First-principles data

Compound & Space group & Case & Functional & Remark & Result \\
\hline
cubic AlNi & Pm-3m, cubic & step along [011] on the Al-terminated (100) surface, unreconstructed, one layer high, from the vicinal (3 -1 1) surface with terraces 6.1 Å wide, third lowest-energy edge termination in PBEsol at midway chemical potentials, whose least coordinated atom is Al with 4 neighbours, with 1 more Al atom per period than the crystal and its terraces would have, for the Al atom with 11 neighbours within 2.98 Å & DFT-PBEsol & - & outward displacement from the bulk position normal to the vicinal surface 0.01 angstrom; mean signed deviation of bond lengths from their bulk values -0.5 % \\
SiH2Cl2 adsorbed on hydroxylated bixbyite In2O3(111), with 3.4 bridging OH per nm² & - & coverage 0.56 per nm², reacted: split into SiHCl2 (on O) and H (on O), 1 Si-H bond opened & r²SCAN+rVV10 & not checked against measurements; electrons probably enter the slab's conduction band, so it's sensitive to the cell and method; other products may be lower & reactive adsorption energy relative to the gas-phase molecule (negative = exothermic) -1.33 eV \\
WC-type TaN & - & C_i diffusion, path: the lowest for long-range travel & DFT-PBEsol & a rival form or path lies close; a doubtful electronic state; not checked against measurements & migration volume (positive if pressure raises the barrier) -1.2 Å3; slope of migration energy vs. tensile biaxial strain in the (001) plane -154 meV/%; lower limit over orientations of the slope of hopping barrier versus tensile strain, uniaxial loading along [100] -122 meV/%; maximum strain derivative of the migration barrier over orientations, uniaxial stress along [100] (tensile strain positive) -20 meV/% \\
cubic Si & Fd-3m, cubic & Si recoil, bonded to 4 Si, 144-atom cell at 0 K, kicked about 3° off [-3-1-1], 57° from pointing at a bonded neighbour, on a line that passes 0.2 Å from the Si atom 4.5 Å ahead, one trajectory after a recoil of 22.6 eV & r²SCAN molecular dynamics & - & kinetic energy of the primary knock-on atom at 36.27 fs 0.10 eV; kinetic energy of the primary knock-on atom at 54.68 fs 0.02 eV; kinetic energy of the primary knock-on atom at 81.8 fs 0.05 eV \\
α-cristobalite SiO2(101) surface with 4.9 NH2 groups per nm² & - & reaction N-H* + HfCl4 → N-HfCl3* + HCl, 1.63 nm² cell & optB88-vdW//r²SCAN+rVV10 & not checked against measurements; the slab has a lower form; the surface is metastable, as it has a lower form & energy change of reaction from isolated reactants to adsorbed products -0.56 eV; reaction energy including product desorption, relative to the separated reactants -0.21 eV; ΔE_des (gaseous product) 0.35 eV \\
Mo/Mo(110), single adatom at a close-packed step with alternating Mo and Mg edge atoms & - & - & RPBE & the same calculation in r2SCAN+rVV10 missed its lab check on metal adatoms; the adatom is metastable, as it's lower once it enters or rearranges the surface; the added element's arrangement is assumed & adsorption energy of the adatom attached to the step from the lower terrace, free-atom reference (negative = bound) -5.246 eV \\
reaction W(N(CH3)2)* → W(CH3NCH2)* + H* on Si-terminated tetragonal WSi2(112) & - & - & harmonic transition-state theory on r²SCAN+rVV10//rev-vdW-DF2 & the same calculation in rev-vdW-DF2 missed its lab check on barriers; the barrier may be too low, as DFT didn't follow the whole path & log₁₀ of the forward rate constant kf (s⁻¹) at 200 °C 4.2; log₁₀ of the forward rate constant kf (s⁻¹) at 300 °C 5.7; log₁₀ of the forward rate constant kf (s⁻¹) at 400 °C 6.7; base-10 logarithm of the per-site reverse rate constant in s⁻¹ at 300 °C and unit coverages 4.3 \\
Ruddlesden-Popper Sr5Ti4O13 & - & (001) film at -1% biaxial strain, space group Ccce, the ideal Ruddlesden-Popper cell's axes a ≤ b, single domain at 0 K and fixed strain & r²SCAN+rVV10 with PBEsol's Born charges and ε∞ & this method missed its lab check & min. principal dielectric constant (static) 57.0; second-largest eigenvalue of the total (electronic + ionic) dielectric tensor 144; largest principal zero-frequency dielectric constant 146 \\
amorphous Al2O3 with 7.2 OH per nm², carrying the product of Mo(cht)(CO)3 → Mo(cht)(CO)2* + CO & - & reaction Mo(cht)(CO)2* + H2 → Mo(cht)(CO)(H2)* + CO, 1.11 nm² cell, gas at 10 Pa & transition-state theory on ωB97M-V//r²SCAN+rVV10 & not checked against measurements; one patch of a glass that a learned potential made; the ligand could probably leave far faster unaided; the slab has a lower form & log10 of the net rate per site in s⁻¹ at 150 °C, ignoring competing reactions -12.2; log10 of the net rate per site in s⁻¹ at 250 °C, ignoring competing reactions -8.9; log10 of the net rate per site in s⁻¹ at 350 °C, ignoring competing reactions -6.6; log10 of the net rate per site in s⁻¹ at 450 °C, ignoring competing reactions -4.9 \\
β-Si3N4 & - & silicon-site phosphorus (PSi), net spin 0 μB at charge -1 and 1 μB at charge -2 & HSE06 + one-dimensional multiphonon theory & it has rearranged away from the named sites; one charge is never the lowest (negative U); such values missed their lab check badly, and real capture can be far faster & electron trapping cross-section at room temperature, direct multiphonon mechanism, trap charge -1 before capture 2.1e-21 cm²; electron trapping cross-section at 150 K, direct multiphonon mechanism, trap charge -1 before capture 9.2e-24 cm²; electron trapping cross-section at 450 K, direct multiphonon mechanism, trap charge -1 before capture 4.6e-20 cm²; electron capture coefficient Cn at room temperature by direct multiphonon capture, initial charge state -1 2.9e-14 cm³/s; Eσ for electron capture near 300 K, initial charge state q = -1 0.21 eV \\
the gas-phase dissociative electron attachment e⁻ + Ge(SiH3) → Ge + SiH3⁻ & - & - & r²SCAN-D4//ωB97X-D3(BJ) & not checked against measurements; an atom's spin-orbit lowering may be too small & reaction threshold energy from thermochemistry at 0 K 1.03 eV \\
gaseous TeCl4 & - & name: tellurium tetrachloride & PBE0-D3(BJ)//ωB97X-D3(BJ) & not checked against measurements & vertical IP 10.26 eV; IP_ad 9.87 eV; electron affinity (vertical) 1.82 eV; anion VDE 4.42 eV \\
surface dissociation step C2H4* + * → CH2CH* + H* on Co/Si-terminated CoSi(100) & - & - & rev-vdW-DF2 & not checked against measurements & reaction energy relative to isolated adsorbed species, without coadsorbate interactions 0.14 eV \\
bare Cu(111) & - & reaction Ru(tmm)(CO)3 → Ru(tmm)(CO)2* + CO* (Ru(tmm)(CO)3 = tricarbonyl(trimethylenemethane)ruthenium) at a full inhibitor layer of ethanol (bound by EtOH → C2H5O* + ½ H2; 4.7 per nm²), 1.48 nm² cell & rev-vdW-DF2//r²SCAN+rVV10 & not checked against measurements; the inhibitors move aside, over an unknown barrier & energy change of reaction from isolated reactants to adsorbed products 0.76 eV \\
MoF6 on clean Co(0001) & - & coverage 1.19 per nm², intact & rev-vdW-DF2 & at best metastable, as a reacted form is lower in r2SCAN+rVV10 & length of the shortest adsorbate-to-surface F-Co bond 2.06 angstrom \\
interstitial H in amorphous In-Ga-Zn oxide (In:Ga:Zn = 4:1:1) & - & 174-atom sample no. 6 & HISS & a learned potential made the glass; not checked against measurements & energy below the CB edge at which the formation energies of the most stable +1 site and the most stable -1 site cross (hydride only for charge -1) -1.05 eV; energy of the conduction band minimum relative to the (+1/-1) transition level, between each charge state's most favourable site -0.37 eV \\